CdS (P63mc, No. 186) by r2SCAN → effective mass of electrons 0.15 m0 [experiment: CdS (wurtzite, P63mc): electron mass 0.208 m_e]
ordered In0.4Al0.6N (R3m, No. 160) by PBEsol → effective mass of electrons 0.17 m0
W2Mo2Se5Te3 (P3m1, No. 156), [11-20], [1-100] shear strain component = +1.2% by LDA (remark: doubtful: the gap is so narrow that the bands may be inverted) → effective mass of electrons 0.67 m0
cubic double perovskite Cs2NaBiI6, (111) in-plane biaxial strain of -0.75% by r2SCAN (remark: doubtful) → effective mass of electrons 0.34 m0
ordered ZrS1.5Se0.5 (P3m1, No. 156) by GLLB-SC → effective mass of electrons 0.66 m0
ordered CsBr0.5I0.5 (P4/mmm, No. 123) by PBE → effective mass of electrons 0.31 m0
HfWO5 (Pmn21), -1% biaxial strain in the (100) plane by r2SCAN → effective mass of electrons 0.75 m0
Na2CsScF6 (I4/m, No. 87) by PBEsol → effective mass of electrons 0.58 m0
Ba2SrTi3O9 (Cmmm, No. 65), uniaxial strain ε = +1.2% along [100] by PBEsol → effective mass of electrons 0.56 m0
MnSiN2 (Pna21), -0.5% biaxial strain in the (010) plane by r2SCAN → effective mass of electrons 2.81 m0
brannerite-type CdV2O6, (010) in-plane biaxial strain of +1% by revPBE (remark: doubtful) → effective mass of electrons 1.70 m0
tetragonal BiFeO3, (001) in-plane biaxial strain of +1.6% by mBJ → effective mass of electrons 0.44 m0
ordered W0.25Mo0.75S2 (Imm2, No. 44), (010) in-plane biaxial strain of +1.6% by vdW-DF-cx → effective mass of electrons 0.63 m0
AgCrO2 (C2/m), -2% biaxial strain in the (100) plane by PBEsol → effective mass of electrons 0.76 m0
α-V2O5 (Pmmn), +0.5% biaxial strain in the (100) plane by PBEsol → effective mass of electrons 2.71 m0
YInN2 (P-3m1, No. 164) by PW91 → effective mass of electrons 0.31 m0
SnWS5 (C2, No. 5), [010], [100] shear strain component = +3% by PBEsol (remark: doubtful: the cells may differ in a second way, such as a distortion that only some of them made, so their differences needn't come from the stated change) → effective mass of electrons 0.63 m0
Mg2SiSe6S, atomically thin sheet by PBE → effective mass of electrons 0.33 m0
La2PbS4 (I-42d, No. 122) by PBE (remark: doubtful) → effective mass of electrons 0.54 m0
ZrHfO4 (Pmmn), on the lattice of ZrTiO4 by PBE → effective mass of electrons 1.03 m0
In2Al8P5Sb5 (Cm), +3% uniaxial strain along [010] by PBE+D3 → effective mass of electrons 0.43 m0
SrCaTi2O6 (Cmcm, No. 63), (001) plane strained biaxially by +2%, remaining dimensions unchanged by PBEsol (remark: doubtful: differences from other cells or methods may come from unequal k-meshes, smearings or other settings) → effective mass of electrons 0.68 m0
Cu2InGaO4 (P-3m1, No. 164), +2.4% [1-100] uniaxial strain, lateral dimensions fixed by PBEsol → effective mass of electrons 0.46 m0
w-BN (P63mc) by PBE → effective mass of electrons 0.42 m0
TeSnO4 (Cmmm, No. 65) by PBEsol → effective mass of electrons 0.44 m0
ZrTi3O8 (P1), +1% biaxial strain in the (001) plane by PBE → effective mass of electrons 0.79 m0
BiNbO4 (P-4m2, No. 115) by PBE (remark: doubtful) → effective mass of electrons 0.70 m0
LaYScAlO6 (R3, No. 146), (10-10) in-plane biaxial strain of +2.4% by r2SCAN (remark: doubtful) → effective mass of electrons 3.63 m0
Mg2Cd2TeSe3 (R3m, No. 160) by PBE → effective mass of electrons 0.11 m0
PbCdBr4, sheet, +0.5% biaxial strain in its plane by PBEsol → effective mass of electrons 0.54 m0
ScInYGaN4 (P2/m, No. 10) by PBEsol (remark: doubtful: the gap is so narrow that the bands may be inverted) → effective mass of electrons 0.07 m0
ordered Al0.75In0.25N (I4/mmm, No. 139), +2.4% [001] uniaxial strain, lateral dimensions fixed by PBEsol (remark: doubtful: differences from other cells or methods may come from unequal k-meshes, smearings or other settings) → effective mass of electrons 0.33 m0